Relaxed structures from a DFT study of these cases:
- the F-S pair (F off-centre on a vacant Ru site and S on Ru's site) in Ru (P63/mmc); 96-site supercell
- F off-centre on a vacant Ru site in Ru (P63/mmc); 96-site supercell
- S on Ru's site in Ru (P63/mmc); 96-site supercell

They can include metastable forms, forms that only their symmetry keeps from distorting, and reference structures, such as a clean host or a free molecule. Many lattices were held, and may come from another functional. Learned potentials proposed many of the starting structures, and made any amorphous part.

A supercell with F in place of Ru and S in place of Ru (1 F, 94 Ru and 1 S atoms), relaxed in r2SCAN:
96
Lattice="10.8325 0 0 -5.4162 9.3812 0 0 0 12.8055" pbc="T T T"
F -0.009 1.558 0.236
Ru 2.749 1.565 1.091
Ru 5.414 1.559 1.07
Ru 8.127 1.569 1.068
Ru 1.376 3.943 1.091
Ru 4.066 3.911 1.071
Ru 6.766 3.915 1.073
Ru -1.37 3.953 1.083
Ru 5.419 6.247 1.073
Ru -2.703 6.257 1.069
Ru 0 6.258 1.074
Ru 2.703 6.254 1.07
Ru -4.032 8.563 1.083
Ru -1.351 8.598 1.074
Ru 1.35 8.597 1.089
Ru 4.068 8.599 1.068
Ru 1.34 0.794 3.197
Ru 4.073 0.781 3.213
Ru 6.77 0.787 3.201
Ru 9.506 0.798 3.196
Ru 0.004 3.109 3.197
Ru 2.705 3.125 3.191
Ru 5.42 3.129 3.208
Ru 8.134 3.12 3.178
Ru -1.355 5.479 3.209
Ru 1.359 5.482 3.213
Ru 4.066 5.474 3.208
Ru 6.772 5.473 3.21
Ru -2.702 7.814 3.209
Ru 0.005 7.82 3.205
Ru 2.712 7.815 3.201
Ru 5.416 7.83 3.178
Ru 0.003 1.565 5.317
Ru 2.704 1.558 5.33
Ru 5.419 1.564 5.338
Ru 8.132 1.566 5.331
Ru -1.349 3.904 5.331
Ru 1.347 3.908 5.33
Ru 4.063 3.909 5.331
Ru 6.775 3.909 5.331
Ru -2.708 6.254 5.342
Ru 0 6.255 5.337
Ru 2.71 6.256 5.338
Ru 5.419 6.258 5.331
Ru -4.064 8.606 5.331
Ru -1.353 8.599 5.337
Ru 1.36 8.603 5.325
Ru 4.068 8.605 5.331
Ru 1.353 0.779 7.472
Ru 4.057 0.783 7.467
Ru 6.766 0.781 7.466
Ru 9.483 0.784 7.479
Ru -0.003 3.127 7.472
Ru 2.705 3.126 7.455
Ru 5.415 3.127 7.468
Ru 8.126 3.13 7.458
Ru -1.353 5.465 7.473
Ru 1.353 5.467 7.467
Ru 4.061 5.471 7.468
Ru 6.764 5.469 7.466
Ru -2.714 7.822 7.473
Ru 0.003 7.819 7.466
Ru 2.706 7.815 7.466
Ru 5.42 7.818 7.458
Ru 0.005 1.566 9.587
Ru 2.702 1.557 9.613
Ru 5.403 1.56 9.593
Ru 8.113 1.573 9.606
Ru -1.352 3.906 9.611
Ru 1.345 3.907 9.613
Ru 4.058 3.907 9.598
Ru 6.77 3.907 9.599
Ru 2.698 6.244 9.593
Ru -2.714 6.251 9.594
Ru -0.004 6.251 9.597
Ru 5.414 6.255 9.599
Ru -4.063 8.603 9.611
Ru -1.359 8.597 9.597
Ru 1.341 8.592 9.585
Ru 4.065 8.585 9.606
S 8.991 0.501 11.566
Ru 1.414 0.752 11.745
Ru 4.031 0.779 11.739
Ru 6.701 0.779 11.739
Ru 5.413 3.12 11.734
Ru 0.004 3.194 11.745
Ru 1.336 5.447 11.739
Ru -1.349 5.467 11.736
Ru 4.055 5.473 11.734
Ru 6.759 5.466 11.733
Ru -2.71 7.824 11.736
Ru -0.006 7.814 11.734
Ru 2.671 7.759 11.739
Ru 2.706 3.126 11.752
Ru 8.114 3.187 11.753
Ru 5.463 7.779 11.753

A supercell with F in place of Ru and S in place of Ru (1 F, 94 Ru and 1 S atoms), relaxed in r2SCAN:
96
Lattice="10.8325 0 0 -5.4162 9.3812 0 0 0 12.8055" pbc="T T T"
F 0.018 0.901 0.643
Ru 2.76 1.581 1.073
Ru 5.418 1.551 1.061
Ru 8.07 1.588 1.06
Ru -1.343 3.905 1.069
Ru 1.358 3.919 1.067
Ru 4.063 3.917 1.064
Ru 6.774 3.918 1.068
Ru 2.692 6.196 1.069
Ru 5.43 6.231 1.057
Ru -2.704 6.258 1.065
Ru 0.001 6.255 1.067
Ru -3.995 8.589 1.066
Ru -1.375 8.596 1.072
Ru 1.312 8.607 1.067
S 3.678 8.541 1.41
Ru 1.355 0.797 3.228
Ru 4.064 0.778 3.212
Ru 6.754 0.79 3.218
Ru 9.473 0.811 3.232
Ru -0.002 3.085 3.194
Ru 2.7 3.125 3.192
Ru 5.412 3.124 3.208
Ru 8.128 3.125 3.191
Ru -1.357 5.473 3.203
Ru 1.348 5.465 3.213
Ru 4.067 5.467 3.207
Ru 6.766 5.475 3.207
Ru -2.718 7.807 3.209
Ru -0.014 7.821 3.212
Ru 5.413 7.831 3.174
Ru 2.643 7.773 3.27
Ru 0.001 1.562 5.328
Ru 2.7 1.557 5.328
Ru 5.418 1.564 5.345
Ru 8.122 1.561 5.325
Ru -1.352 3.906 5.326
Ru 1.343 3.905 5.332
Ru 4.062 3.911 5.336
Ru 6.769 3.907 5.335
Ru -2.711 6.251 5.336
Ru -0.006 6.252 5.335
Ru 5.411 6.262 5.327
Ru -4.068 8.6 5.324
Ru -1.363 8.597 5.341
Ru 4.058 8.6 5.343
Ru 2.706 6.232 5.362
Ru 1.334 8.603 5.358
Ru 1.354 0.78 7.478
Ru 4.059 0.786 7.474
Ru 6.773 0.782 7.484
Ru 9.478 0.784 7.473
Ru 0.002 3.129 7.464
Ru 2.707 3.127 7.461
Ru 5.416 3.126 7.469
Ru 8.127 3.129 7.461
Ru -1.352 5.472 7.469
Ru 1.35 5.47 7.47
Ru 4.069 5.474 7.482
Ru 6.768 5.472 7.466
Ru -2.71 7.819 7.47
Ru -0.004 7.816 7.473
Ru 2.708 7.817 7.478
Ru 5.42 7.824 7.468
Ru 0.001 1.576 9.594
Ru 2.709 1.562 9.621
Ru 5.421 1.562 9.601
Ru 8.124 1.567 9.613
Ru -1.35 3.911 9.607
Ru 1.355 3.913 9.602
Ru 4.063 3.912 9.604
Ru 6.779 3.91 9.599
Ru -2.706 6.252 9.598
Ru 0.003 6.256 9.609
Ru 2.71 6.255 9.604
Ru 5.423 6.26 9.599
Ru -4.052 8.605 9.61
Ru -1.35 8.599 9.604
Ru 1.357 8.598 9.609
Ru 4.064 8.604 9.618
Ru 1.363 0.804 11.727
Ru 4.066 0.779 11.731
Ru 6.776 0.782 11.727
Ru 9.489 0.802 11.686
Ru 0.009 3.139 11.709
Ru 2.708 3.135 11.744
Ru 5.42 3.129 11.727
Ru 8.133 3.134 11.748
Ru -1.352 5.474 11.738
Ru 1.36 5.473 11.733
Ru 4.073 5.477 11.736
Ru 6.777 5.471 11.73
Ru -2.691 7.806 11.723
Ru 0 7.826 11.736
Ru 2.73 7.815 11.723
Ru 5.429 7.813 11.699

A supercell with F in place of Ru and S in place of Ru (1 F, 94 Ru and 1 S atoms), relaxed in r2SCAN:
96
Lattice="10.8325 0 0 -5.4162 9.3812 0 0 0 12.8055" pbc="T T T"
F 0 1.543 0.378
Ru 2.759 1.574 1.07
Ru 5.416 1.557 1.057
Ru 8.073 1.574 1.07
Ru -1.371 3.948 1.077
Ru 1.371 3.948 1.077
Ru 4.066 3.913 1.065
Ru 6.766 3.913 1.065
Ru 5.416 6.249 1.063
Ru -2.704 6.253 1.067
Ru 0 6.258 1.063
Ru 2.704 6.253 1.067
Ru -4.009 8.555 1.069
Ru -1.351 8.601 1.064
Ru 1.351 8.601 1.064
Ru 4.009 8.555 1.069
S 5.416 8.374 2.945
Ru 4.067 0.784 3.209
Ru 6.766 0.784 3.209
Ru 1.379 0.861 3.207
Ru 9.453 0.861 3.207
Ru 0 3.107 3.196
Ru 5.416 3.13 3.207
Ru 2.72 3.16 3.19
Ru 8.113 3.16 3.19
Ru -1.355 5.48 3.209
Ru 1.355 5.48 3.209
Ru 4.055 5.454 3.215
Ru 6.777 5.454 3.215
Ru -2.645 7.795 3.212
Ru 0 7.83 3.207
Ru 2.645 7.795 3.212
Ru 0 1.564 5.337
Ru 2.706 1.568 5.327
Ru 5.416 1.563 5.343
Ru 8.127 1.568 5.327
Ru -1.347 3.909 5.333
Ru 1.347 3.909 5.333
Ru 4.061 3.901 5.342
Ru 6.772 3.901 5.342
Ru -2.715 6.25 5.34
Ru 2.715 6.25 5.34
Ru 0 6.253 5.342
Ru -4.071 8.582 5.327
Ru -1.348 8.602 5.342
Ru 1.348 8.602 5.342
Ru 4.071 8.582 5.327
Ru 5.416 6.246 5.354
Ru 5.416 7.816 7.448
Ru 1.355 0.777 7.466
Ru 4.058 0.781 7.473
Ru 6.774 0.781 7.473
Ru 9.477 0.777 7.466
Ru 0 3.121 7.469
Ru 2.705 3.123 7.466
Ru 5.416 3.126 7.472
Ru 8.127 3.123 7.466
Ru -1.357 5.469 7.471
Ru 1.357 5.469 7.471
Ru 4.062 5.466 7.476
Ru 6.771 5.466 7.476
Ru -2.714 7.82 7.457
Ru 0 7.817 7.473
Ru 2.714 7.82 7.457
Ru 0 1.554 9.592
Ru 2.707 1.558 9.611
Ru 5.416 1.56 9.598
Ru 8.126 1.558 9.611
Ru -1.348 3.909 9.611
Ru 1.348 3.909 9.611
Ru 4.057 3.905 9.606
Ru 6.775 3.905 9.606
Ru -2.712 6.252 9.595
Ru 0 6.252 9.601
Ru 2.712 6.252 9.595
Ru 5.416 6.255 9.601
Ru -4.056 8.6 9.613
Ru -1.353 8.595 9.598
Ru 1.353 8.595 9.598
Ru 4.056 8.6 9.613
Ru 1.397 0.759 11.732
Ru 4.063 0.779 11.731
Ru 6.769 0.779 11.731
Ru 9.436 0.759 11.732
Ru 2.707 3.128 11.747
Ru 5.416 3.127 11.732
Ru 8.125 3.128 11.747
Ru 0 3.166 11.725
Ru -1.357 5.471 11.736
Ru 1.357 5.471 11.736
Ru 4.061 5.473 11.738
Ru 6.771 5.473 11.738
Ru -2.699 7.811 11.726
Ru 0 7.819 11.727
Ru 2.699 7.811 11.726
Ru 5.416 7.815 11.751

A supercell with F in place of Ru and S in place of Ru (1 F, 94 Ru and 1 S atoms), relaxed in r2SCAN:
96
Lattice="10.8325 0 0 -5.4162 9.3812 0 0 0 12.8055" pbc="T T T"
F 0 1.564 0.368
Ru 2.757 1.563 1.08
Ru 5.416 1.557 1.068
Ru 8.076 1.563 1.08
Ru 4.061 3.908 1.068
Ru 6.771 3.908 1.068
Ru -1.378 3.951 1.08
Ru 1.378 3.951 1.08
Ru -2.702 6.258 1.068
Ru 0 6.256 1.069
Ru 2.702 6.258 1.068
Ru 5.416 6.256 1.068
Ru -4.037 8.557 1.08
Ru -1.353 8.599 1.069
Ru 1.353 8.599 1.069
Ru 4.037 8.557 1.08
Ru 1.339 0.791 3.189
Ru 4.071 0.778 3.209
Ru 6.762 0.778 3.209
Ru 9.494 0.791 3.189
Ru 0 3.109 3.189
Ru 2.702 3.123 3.178
Ru 5.416 3.129 3.209
Ru 8.131 3.123 3.178
Ru -1.355 5.482 3.209
Ru 1.355 5.482 3.209
Ru 4.064 5.471 3.209
Ru 6.768 5.471 3.209
Ru -2.701 7.812 3.209
Ru 0 7.818 3.205
Ru 2.701 7.812 3.209
Ru 5.416 7.825 3.178
Ru 0 1.564 5.296
Ru 2.709 1.567 5.32
Ru 5.416 1.565 5.337
Ru 8.123 1.567 5.32
Ru -1.358 3.908 5.32
Ru 1.358 3.908 5.32
Ru 4.057 3.906 5.33
Ru 6.775 3.906 5.33
Ru -2.71 6.253 5.337
Ru 0 6.254 5.335
Ru 2.71 6.253 5.337
Ru 5.416 6.26 5.33
Ru -4.064 8.597 5.32
Ru -1.354 8.6 5.335
Ru 1.354 8.6 5.335
Ru 4.064 8.597 5.32
Ru 1.401 0.755 7.444
Ru 9.431 0.755 7.444
Ru 0 3.181 7.444
Ru 4.057 0.784 7.467
Ru 6.775 0.784 7.467
Ru 2.711 3.128 7.465
Ru 5.416 3.129 7.467
Ru 8.122 3.128 7.465
Ru -1.354 5.467 7.467
Ru 1.354 5.467 7.467
Ru 4.064 5.471 7.467
Ru 6.769 5.471 7.467
Ru -2.713 7.82 7.467
Ru 0 7.818 7.462
Ru 2.713 7.82 7.467
Ru 5.416 7.815 7.465
S 0 1.564 9.082
Ru 2.746 1.567 9.628
Ru 5.416 1.561 9.602
Ru 8.086 1.567 9.628
Ru -1.376 3.94 9.628
Ru 1.376 3.94 9.628
Ru 4.059 3.907 9.605
Ru 6.774 3.907 9.605
Ru -2.706 6.256 9.602
Ru 0 6.254 9.599
Ru 2.706 6.256 9.602
Ru 5.416 6.258 9.605
Ru -4.046 8.564 9.628
Ru -1.354 8.6 9.599
Ru 1.354 8.6 9.599
Ru 4.046 8.564 9.628
Ru 4.068 0.776 11.74
Ru 6.765 0.776 11.74
Ru 2.706 3.126 11.748
Ru 5.416 3.131 11.738
Ru 8.126 3.126 11.748
Ru -1.352 5.48 11.74
Ru 1.352 5.48 11.74
Ru 4.065 5.471 11.738
Ru 6.767 5.471 11.738
Ru -2.701 7.815 11.74
Ru 0 7.818 11.734
Ru 2.701 7.815 11.74
Ru 5.416 7.82 11.748
Ru 1.368 0.774 11.757
Ru 9.464 0.774 11.757
Ru 0 3.143 11.757

A supercell with F in place of Ru and S in place of Ru (1 F, 94 Ru and 1 S atoms), relaxed in r2SCAN:
96
Lattice="10.8325 0 0 -5.4162 9.3812 0 0 0 12.8055" pbc="T T T"
Ru 2.73 1.488 1.067
Ru 5.419 1.571 1.067
Ru 8.098 1.558 1.067
F 0.1 2.452 1.067
Ru 4.13 3.908 1.067
Ru 6.801 3.913 1.067
Ru -1.452 3.952 1.067
S 1.854 4.279 1.067
Ru -2.703 6.261 1.067
Ru -0.05 6.294 1.067
Ru 5.427 6.259 1.067
Ru 2.777 6.363 1.067
Ru -4.067 8.616 1.067
Ru -1.338 8.612 1.067
Ru 1.36 8.604 1.067
Ru 4.09 8.65 1.067
Ru 1.334 0.775 3.222
Ru 4.074 0.778 3.214
Ru 6.762 0.779 3.211
Ru 9.496 0.78 3.219
Ru -0.01 3.087 3.244
Ru 2.69 3.11 3.185
Ru 5.424 3.133 3.213
Ru 8.117 3.113 3.209
Ru -1.36 5.48 3.208
Ru 1.355 5.466 3.183
Ru 4.072 5.477 3.223
Ru 6.774 5.475 3.212
Ru -2.702 7.817 3.206
Ru 0 7.816 3.208
Ru 2.715 7.831 3.21
Ru 5.42 7.827 3.186
Ru -0.003 1.556 5.335
Ru 2.707 1.562 5.325
Ru 5.415 1.565 5.343
Ru 8.122 1.559 5.333
Ru -1.357 3.91 5.325
Ru 1.346 3.906 5.314
Ru 4.057 3.904 5.336
Ru 6.771 3.905 5.342
Ru 0 6.249 5.326
Ru -2.705 6.25 5.34
Ru 2.708 6.254 5.339
Ru 5.413 6.254 5.337
Ru -4.062 8.604 5.327
Ru -1.353 8.598 5.337
Ru 1.354 8.597 5.337
Ru 4.061 8.602 5.334
Ru 1.355 0.782 7.47
Ru 4.058 0.776 7.47
Ru 6.768 0.777 7.47
Ru 9.478 0.777 7.47
Ru -0.001 3.128 7.47
Ru 2.699 3.119 7.47
Ru 5.412 3.128 7.47
Ru 8.126 3.122 7.47
Ru -1.349 5.466 7.47
Ru 1.351 5.465 7.47
Ru 4.057 5.467 7.47
Ru 6.77 5.472 7.47
Ru -2.71 7.815 7.47
Ru -0.003 7.811 7.47
Ru 2.708 7.813 7.47
Ru 5.416 7.816 7.47
Ru -0.003 1.556 9.605
Ru 2.707 1.562 9.615
Ru 5.415 1.565 9.597
Ru 8.122 1.559 9.606
Ru -1.357 3.91 9.615
Ru 1.346 3.906 9.626
Ru 4.057 3.904 9.604
Ru 6.771 3.905 9.598
Ru 0 6.249 9.614
Ru -2.705 6.25 9.6
Ru 2.708 6.254 9.601
Ru 5.413 6.254 9.603
Ru -4.062 8.604 9.613
Ru -1.353 8.598 9.603
Ru 1.354 8.597 9.602
Ru 4.061 8.602 9.605
Ru 1.334 0.775 11.718
Ru 4.074 0.778 11.726
Ru 6.762 0.779 11.729
Ru 9.496 0.78 11.721
Ru -0.01 3.087 11.696
Ru 5.424 3.133 11.727
Ru 8.117 3.113 11.73
Ru -1.36 5.48 11.732
Ru 4.072 5.477 11.717
Ru 6.774 5.475 11.727
Ru -2.702 7.817 11.733
Ru 0 7.816 11.732
Ru 2.715 7.831 11.729
Ru 2.69 3.11 11.754
Ru 1.355 5.466 11.757
Ru 5.42 7.827 11.753
